{"compound": "monoclinic HfO2", "space_group": "#14", "system": "complex of Ti substituting for Hf and F substituting for O, ground-state configuration in each charge state", "method": "DD-r2SCAN", "remark": "the supercell may bias an open shell's anisotropy; not checked against measurements", "strain derivative of the defect formation energy, dE_f/dε, for biaxial tension in the (001) plane, q = -1, EF at the VBM [meV/%]": -39, "formation energy strain slope, uniaxial tension ∥ [100], q = -1, EF − E_VBM = 0 [meV/%]": -76}
{"compound": "diamond (C)", "system": "substitutional Mg atom, defects of charge -2, ignoring scattering from mobile carriers", "method": "r2SCAN + T-matrix and Boltzmann transport", "remark": "this method missed its lab check on dopants that give free carriers", "defect density required to reduce the lattice thermal conductivity by 10% at 300 K [per cm³]": 1.5e+18, "defect density required to reduce the lattice thermal conductivity by 50% at 300 K [per cm³]": 2.3e+19}
{"compound": "acetylacetone (enol) adsorbed on bare hexagonal La2O3(0001)", "system": "coverage 0.83 per nm², reacted: split into C5H7O2 (on La) and H (on O), 1 O-H bond opened", "method": "rev-vdW-DF2//r2SCAN+rVV10", "remark": "other products may be lower", "reactive adsorption energy from the gas (negative if exothermic) [eV]": -1.56}
{"compound": "β-Si3N4", "system": "Ti substituting for Si, charge -1, spin 1/2, about Cs symmetry, nucleus: Ti with 4 N at 1.93 to 1.99 Å, part of the defect and with the most spin", "method": "HSE", "site spin magnetisation (Voronoi-cell integration) [electrons]": 0.843, "l = 0 projected spin population in the atom's PAW sphere [electrons]": 0.007, "integrated p spin density inside the atomic PAW sphere [electrons]": 0.007, "Nd↑ − Nd↓ in the atom's PAW sphere [electrons]": 0.803}
{"compound": "alpha-quartz SiO2", "system": "complex of an O vacancy and Zr substituting for Si, defect charge of 0", "method": "r²SCAN", "remark": "such values missed their lab check", "initial-state O 1s core-level shift (CLS, binding-energy scale) from pristine bulk for one atom in the shell 3.3 Å from the defect center, higher in value of the shell's 2 site classes [eV]": 0.32, "initial-state O 1s core-level shift ΔEB with respect to the perfect crystal for the atom at 3.4 Å from the defect centre [eV]": 0.25, "initial-state O 1s core-level shift ΔEB with respect to the perfect crystal for the atom at 3.5 Å from the defect centre [eV]": -0.03, "initial-state O 1s core-level shift ΔEB with respect to the perfect crystal for the atom at 3.6 Å from the defect centre [eV]": 0.12, "initial-state O 1s core-level shift ΔEB with respect to the perfect crystal for the atom at 3.9 Å from the defect centre [eV]": 0.01}
{"compound": "the gas-phase dissociative electron attachment e⁻ + ZrCl3(NHtBu) → ZrCl2(NHtBu)⁻ + Cl", "method": "r2SCAN-D4//ωB97X-D3(BJ)", "remark": "not checked against measurements", "Eth (thermochemical, 0 K) [eV]": 4.38}
{"compound": "RhSi", "space_group": "P213", "system": "free-standing 1.16 nm diameter [110] nanowire, 54 atoms per repeat, as Rh27Si27", "method": "r²SCAN", "remark": "this method missed its lab check on elements' work functions", "workfunction ϕ [eV]": 4.76}
{"compound": "W", "space_group": "#229", "system": "copper as a solute on the (110) face, (5 4 -1) vicinal without reconstruction, 11.6 Å wide terraces separated by steps running along [1-11], Cu–Cu spacing 8.2 Å parallel to the steps", "method": "GGA-PBEsol", "remark": "not checked against measurements", "terrace-to-step segregation energy (lowest-energy site on each, positive for enrichment at steps) [eV]": 0.54, "change in step formation energy per unit length when Cu moves from a terrace site to a step site [meV/Å]": -66, "dilute-limit Boltzmann estimate of log10(best step site occupancy/best terrace site occupancy) at 25 °C": 9.1, "dilute-limit Boltzmann estimate of log10(best step site occupancy/best terrace site occupancy) at 200 °C": 5.8, "dilute-limit Boltzmann estimate of log10(best step site occupancy/best terrace site occupancy) at 400 °C": 4.0}